Simulation summary

HSE06-D3//r²SCAN+rVV10 predicts that CoCp(CO)2 adsorbed on bare Si0.5Ge0.5(100), with buckled dimers (p(2×2)) (intact molecule, surface coverage 0.82 nm^-2) (remark: the same calculation in r2SCAN+rVV10 missed its lab check; partly dissociated, with a bond stretched by over 18%; one random arrangement of the alloy) has an adsorption energy (negative if bound) of -1.42 eV.
vdW-DF2 predicts that adsorbed CO2 on the NH-terminated TiN(111) surface, with NH groups occupying all of the next N positions (intact molecule, surface coverage 1.08 nm^-2) (remark: not checked against measurements; an idealized termination; at best metastable, as a reacted form is lower in r2SCAN+rVV10) has an adsorption energy (negative if bound) of -0.18 eV.
r²SCAN+rVV10 gives MeSO3H adsorbed on amorphous HfO2 with 6.7 OH per nm² (intact molecule, surface coverage 0.84 nm^-2) (remark: not checked against measurements; one small patch, and a learned potential made the glass; at best metastable, as a reacted form is lower in r2SCAN+rVV10) an adsorption energy (negative if bound) of -1.21 eV.
rev-vdW-DF2 predicts that AlCl3 adsorbed on bare Ni(100) (coverage 1.04 per nm², intact) (remark: the same calculation in r2SCAN+rVV10 missed its lab check; counts from the monomer, though the vapour can be largely dimers; at best metastable, as a reacted form is lower in r2SCAN+rVV10) has an adsorption energy (negative if bound) of -2.17 eV.
r²SCAN+rVV10 gives H2S adsorbed on bare α-quartz SiO2(0001), closed by siloxane bridges (coverage 0.70 per nm², intact) (remark: not checked against measurements) an adsorption energy (negative if bound) of -0.18 eV.
RPBE-D3//r²SCAN+rVV10 gives NO adsorbed on the hydroxylated α-Al2O3 (0001) surface (15.3 bridging OH nm⁻²) (intact molecule, surface coverage 0.73 nm^-2) (remark: not checked against measurements) an adsorption energy (negative if bound) of -0.27 eV.
vdW-DF2 predicts that CH4/H(1 ML, fcc)/Ru(0001) (intact molecule, surface coverage 0.99 nm^-2) (remark: not checked against measurements) has an adsorption energy (negative if bound) of -0.13 eV.
r²SCAN+rVV10 gives HfBr4 adsorbed on the clean α-MoO3(010) surface (intact molecule, surface coverage 0.77 nm^-2) (remark: not checked against measurements) an adsorption energy (negative if bound) of -0.61 eV.
RPBE-D3//r²SCAN+rVV10 gives InCl3 adsorbed on hydroxylated wurtzite ZnO(0001), with 5.6 bridging OH per nm² (coverage 0.92 per nm², intact) (remark: not checked against measurements; the slab has an unscreened polarization field; counts from the monomer, though the vapour can be largely dimers; a bond of the surface opens) an adsorption energy (negative if bound) of -3.48 eV.
r²SCAN+rVV10 gives HfCl4 on an initially clean (110) surface of RuAl (intact molecule, surface coverage 1.00 nm^-2) (remark: this method missed its lab check; at best metastable, as a reacted form is lower in r2SCAN+rVV10) an adsorption energy (negative if bound) of -2.58 eV.
RPBE-D3//r²SCAN+rVV10 gives OH adsorbed on hydroxylated hexagonal La2O3(0001), with 10.0 OH per nm² (coverage 0.83 per nm², intact) (remark: not checked against measurements; one of several forms of this termination; the surface is metastable, as it has a lower form) an adsorption energy (negative if bound) of -1.59 eV.
ωB97M-V//r²SCAN+rVV10 predicts that amorphous InGaZnO4 bearing 6.9 OH per nm², with adsorbed ClF3 (intact molecule, surface coverage 0.86 nm^-2) (remark: not checked against measurements; one small patch, and a learned potential made the glass; the surface is metastable, as it has a lower form; at best metastable, as a reacted form is lower in r2SCAN+rVV10) has an adsorption energy (negative if bound) of -0.87 eV.